Q: What does r²SCAN give for B for Si in plane 4 (site 2, with 4 Si as neighbours) at a contact of amorphous Ti0.50Si0.50 on Si, sample 20?
A: The extra volume due to the impurity atom is -10.4 Å^3, the residual energy E_res after removing the dopant is 0.00076 eV and the unsigned residual change in volume following dopant removal is 0.40 Å^3.

Q: What does r²SCAN give for Sb for Si in the film (site 3, with 3 Ti, 1 Ge and 2 Si as neighbours) at a contact of amorphous Ti0.50(Si,Ge)0.50 on Si0.5Ge0.5, sample 17?
A: The extra volume due to the impurity atom is 0.451 Å^3, the residual energy E_res after removing the dopant is 0.00031 eV and the unsigned residual change in volume following dopant removal is 0.39 Å^3.

Q: What does r²SCAN give for C substituting for Ge in the film of an amorphous Ti0.50(Si,Ge)0.50 contact on Si0.5Ge0.5 (site 1, 5 Ti and 1 Ge neighbors, sample 13)?
A: The extra volume due to the impurity atom is -2.57 Å^3, the residual energy E_res after removing the dopant is 0.0010 eV and the unsigned residual change in volume following dopant removal is 0.011 Å^3.

Q: What does r²SCAN give for sample 9 of the contact of amorphous Ti0.50(Si,Ge)0.50 on Si0.5Ge0.5 with Ge replaced by P at plane 2, site 3 (2 Ge and 2 Si neighbours)?
A: The extra volume due to the impurity atom is 6.38 Å^3, the residual energy E_res after removing the dopant is 0.0032 eV and the unsigned residual change in volume following dopant removal is 0.26 Å^3.

Q: What does r²SCAN give for P for Si in plane 1 (site 2, with 4 Si as neighbours) at a contact of amorphous Ti0.33Si0.67 on Si, sample 2?
A: The extra volume due to the impurity atom is -0.423 Å^3, the residual energy E_res after removing the dopant is 0.00039 eV and the unsigned residual change in volume following dopant removal is 0.078 Å^3.

Q: What does r²SCAN give for arsenic incorporated in the film on the silicon site surrounded by 3 titanium and 2 silicon atoms (site 1) in sample 7 of silicon contacted with amorphous Ti0.50Si0.50?
A: The extra volume due to the impurity atom is 2.31 Å^3, the residual energy E_res after removing the dopant is 0.00023 eV and the unsigned residual change in volume following dopant removal is 0.045 Å^3.

Q: What does r²SCAN give for Al for Si in plane 4 (site 4, with 4 Si as neighbours) at a contact of amorphous Ti0.33Si0.67 on Si, sample 2?
A: The extra volume due to the impurity atom is -0.425 Å^3, the residual energy E_res after removing the dopant is 0.00011 eV and the unsigned residual change in volume following dopant removal is 0.41 Å^3.

Task: estimate the r²SCAN result for the boron dopant occupying germanium site 3 in atomic plane 1, surrounded by 1 Ti, 2 Ge and 1 Si atoms, in sample 2 of the interface between Si0.5Ge0.5 and amorphous Ti0.33(Si,Ge)0.67.
Answer: extra volume due to the impurity atom -2.26 Å^3, residual energy E_res after removing the dopant -0.00059 eV and unsigned residual change in volume following dopant removal 0.096 Å^3

Task: estimate the r²SCAN result for Sn_Si in the film at the a-Ti0.50Si0.50/Si interface (wide sample 6, site 10, coordination: 5 Ti, 3 Si).
Answer: extra volume due to the impurity atom 4.94 Å^3, residual energy E_res after removing the dopant 0.0014 eV and unsigned residual change in volume following dopant removal 0.046 Å^3

Task: estimate the r²SCAN result for wide sample 1 of an amorphous Ti0.50(Si,Ge)0.50 contact to Si0.5Ge0.5 with Se-for-Si substitution at film site 1 (coordination: 3 Ge, 1 Si).
Answer: extra volume due to the impurity atom 3.43 Å^3, residual energy E_res after removing the dopant 0.00074 eV and unsigned residual change in volume following dopant removal 0.31 Å^3

Q: What does r²SCAN give for sample 6 of the contact of amorphous Ti0.50(Si,Ge)0.50 on Si0.5Ge0.5 with Ge replaced by As at plane 4, site 3 (1 Ge and 3 Si neighbours)?
A: The extra volume due to the impurity atom is 0.867 Å^3, the residual energy E_res after removing the dopant is 0.0015 eV and the unsigned residual change in volume following dopant removal is 0.16 Å^3.

Task: estimate the r²SCAN result for the S-on-Si defect in atomic layer 1 (site 1, next to 4 Si atoms) of the Si/amorphous Ti0.50Si0.50 junction, sample 20.
Answer: extra volume due to the impurity atom -1.62 Å^3, residual energy E_res after removing the dopant 0.00042 eV and unsigned residual change in volume following dopant removal 0.15 Å^3

Task: estimate the r²SCAN result for In_Si in the film at the a-Ti0.50Si0.50/Si interface (wide sample 4, site 22, coordination: 8 Ti, 2 Si).
Answer: extra volume due to the impurity atom 5.95 Å^3, residual energy E_res after removing the dopant 0.00058 eV and unsigned residual change in volume following dopant removal 0.56 Å^3